Calculated properties

crystal; space group; functional; remark; excess of the smallest direct bandgap over the fundamental bandgap at the DD-r2SCANH level [eV]
CdCu2SiSe4; Pmn2_1; DD-r²SCANH with spin-orbit coupling; -; 0.00
C6N16; P6_3/m; DD-r²SCANH; -; 0.00
benitoite-type TiBaSi3O9; -; DD-r²SCANH with spin-orbit coupling; -; 0.01
GaSb; -; DD-r²SCANH with spin-orbit coupling; -; 0.00
thortveitite-type Sc2Si2O7; -; DD-r²SCANH; -; 0.20
AlCuNa2P2; Ibam; DD-r²SCANH with spin-orbit coupling; -; 0.21
MgHgSe2; I-42d; DD-r²SCANH with spin-orbit coupling; -; 0.00
YRb3O3; C2/m; DD-r²SCANH with spin-orbit coupling; -; 0.00
BiLiSi2O6; C2/c; DD-r²SCANH with spin-orbit coupling; -; 0.23
AlLiO2; P4_12_12; DD-r²SCANH; -; 0.00
AgPS3; C2/m; DD-r²SCANH with spin-orbit coupling; -; 0.30
BaGe4O9; P321; DD-r²SCANH with spin-orbit coupling; -; 0.00
AlCd2CuTe4; I-42m; DD-r²SCANH with spin-orbit coupling; -; 0.00
ordered Mg0.25Cd0.75Se; Pmn2_1; DD-r²SCANH with spin-orbit coupling; -; 0.00
chalcopyrite ZnSiP2; -; DD-r²SCANH with spin-orbit coupling; -; 0.00
Hg2OI; C2/c; DD-r²SCANH with spin-orbit coupling; -; 0.19
AlAsO3; R-3; DD-r²SCANH with spin-orbit coupling; -; 0.65
chalcopyrite GaLiTe2; -; DD-r²SCANH with spin-orbit coupling; -; 0.19
SnGa4Sb2Te; I-42m; DD-r²SCANH with spin-orbit coupling; -; 0.00
Ag2ZnSiO4; Pc; DD-r²SCANH with spin-orbit coupling; -; 0.11
BeGa2S4; I-4; DD-r²SCANH with spin-orbit coupling; -; 0.00
Bi4Ag3Dy3; I-43d; DD-r²SCANH; 4f levels left out; 0.17
body-centered cubic Ag3PO4; -; DD-r²SCANH with spin-orbit coupling; -; 0.13
GaO; Pbca; DD-r²SCANH with spin-orbit coupling; -; 0.00
monoclinic Cu2GeS3; Cc; DD-r²SCANH with spin-orbit coupling; -; 0.00
Sc2SrO4; Pnma; DD-r²SCANH with spin-orbit coupling; -; 0.00
InMg2SbN4; Pmn2_1; DD-r²SCANH with spin-orbit coupling; -; 0.00
Ga2MgPbN4; I-42m; DD-r²SCANH with spin-orbit coupling; -; 0.00
CuYBaS3; Cmcm; DD-r²SCANH with spin-orbit coupling; -; 0.23
CdCs6Se4; P6_3mc; DD-r²SCANH with spin-orbit coupling; -; 0.00
2H-WSe2; P6_3/mmc; DD-r²SCANH with spin-orbit coupling; -; 0.29
ZrSr4O6; R-3c; DD-r²SCANH with spin-orbit coupling; -; 0.05